Formula & Space group & Theory & Remark & Result \\
\hline
NiAg$_{3}$Al$_{3}$ & R3m & EAM (force field) & - & elastic constant C44 29.27 GPa; Poisson's ratio (Hill average) 0.356; longitudinal speed of sound in a polycrystal 4.696 km/s; transverse speed of sound in a polycrystal 2.222 km/s; elastic Debye temperature 295.0 K \\
GdMnRuSi$_{2}$ & I-4m2 & PET-OMat-S (machine-learned potential) & - & elastic constant C44 88.98 GPa; Poisson's ratio (Hill average) 0.274; longitudinal speed of sound in a polycrystal 5.733 km/s; transverse speed of sound in a polycrystal 3.201 km/s; elastic Debye temperature 417.0 K \\
BaGdS2 & R-3m & PET-OMat-S (machine-learned potential) & - & elastic constant C44 48.83 GPa; Poisson's ratio (Hill average) 0.247; longitudinal speed of sound in a polycrystal 4.311 km/s; transverse speed of sound in a polycrystal 2.499 km/s; elastic Debye temperature 275.5 K \\
Ti$_{3}$TaZn$_{2}$C$_{2}$ & P3m1 & PET-MAD-S 1.6 (machine-learned potential) & - & elastic constant C44 70.59 GPa; Poisson's ratio (Hill average) 0.262; longitudinal speed of sound in a polycrystal 5.866 km/s; transverse speed of sound in a polycrystal 3.333 km/s; elastic Debye temperature 462.5 K \\
ScGa$_{3}$Al$_{3}$Sb$_{7}$ & R3m & PET-OMat-S+D3(BJ) (machine-learned potential) & - & elastic constant C44 16.47 GPa; Poisson's ratio (Hill average) 0.308; longitudinal speed of sound in a polycrystal 4.091 km/s; transverse speed of sound in a polycrystal 2.156 km/s; elastic Debye temperature 231.7 K \\
LiTiIrSn & F-43m & r2SCAN & - & elastic constant C44 100.2 GPa; Poisson's ratio (Hill average) 0.296; longitudinal speed of sound in a polycrystal 5.093 km/s; transverse speed of sound in a polycrystal 2.744 km/s; elastic Debye temperature 366.0 K \\
MgNiGa5 & P4/mmm & SevenNet-0 (machine-learned potential) & - & elastic constant C44 4.97 GPa; Poisson's ratio (Hill average) 0.428 \\
ordered ZnS$_{0.5}$Te$_{0.5}$ & I-42d & Stillinger-Weber (force field) & - & elastic constant C44 44.19 GPa; Poisson's ratio (Hill average) 0.332; longitudinal speed of sound in a polycrystal 5.241 km/s; transverse speed of sound in a polycrystal 2.630 km/s; elastic Debye temperature 303.7 K \\
NbMnAs & P-62m & r2SCAN & not the ground state; doubtful & elastic constant C44 90.86 GPa; orbital moment of the most magnetic element 0.040 μB; Poisson's ratio (Hill average) 0.299; longitudinal speed of sound in a polycrystal 5.257 km/s; transverse speed of sound in a polycrystal 2.817 km/s; elastic Debye temperature 376.3 K \\
CClN & R3m & PET-MAD-S 1.6+D3(BJ) (machine-learned potential) & - & elastic constant C44 1.18 GPa; Poisson's ratio (Hill average) 0.324 \\
GdNiAl4Ge2 & R-3m & MACE-MPA-0 (machine-learned potential) & - & elastic constant C44 37.83 GPa; Poisson's ratio (Hill average) 0.281; longitudinal speed of sound in a polycrystal 5.025 km/s; transverse speed of sound in a polycrystal 2.772 km/s; elastic Debye temperature 345.6 K \\
Zr$_{2}$Fe$_{3}$Co & P6$_{3}$/mmc & MACE-MPA-0 (machine-learned potential) & - & elastic constant C44 40.50 GPa; Poisson's ratio (Hill average) 0.348; longitudinal speed of sound in a polycrystal 5.231 km/s; transverse speed of sound in a polycrystal 2.522 km/s; elastic Debye temperature 346.1 K \\
Ta$_{3}$As$_{4}$ & I4/mmm & MACE-MPA-0 (machine-learned potential) & - & elastic constant C44 100.1 GPa; Poisson's ratio (Hill average) 0.237; longitudinal speed of sound in a polycrystal 5.071 km/s; transverse speed of sound in a polycrystal 2.977 km/s; elastic Debye temperature 381.9 K \\
CaPdSb & P6$_{3}$/mmc & PET-OMat-S (machine-learned potential) & - & elastic constant C44 19.70 GPa; Poisson's ratio (Hill average) 0.344; longitudinal speed of sound in a polycrystal 3.526 km/s; transverse speed of sound in a polycrystal 1.720 km/s; elastic Debye temperature 197.0 K \\
ordered Hf$_{0.5}$Ti$_{0.5}$Fe$_{2}$ & P-3m1 & MACE-MPA-0 (machine-learned potential) & - & elastic constant C44 53.86 GPa; Poisson's ratio (Hill average) 0.322; longitudinal speed of sound in a polycrystal 5.106 km/s; transverse speed of sound in a polycrystal 2.615 km/s; elastic Debye temperature 365.4 K \\
Rb$_{2}$K$_{2}$CdBi$_{2}$ & R-3m & SevenNet-l3i5 (machine-learned potential) & - & elastic constant C44 2.41 GPa; Poisson's ratio (Hill average) 0.317; longitudinal speed of sound in a polycrystal 1.991 km/s; transverse speed of sound in a polycrystal 1.032 km/s; elastic Debye temperature 92.17 K \\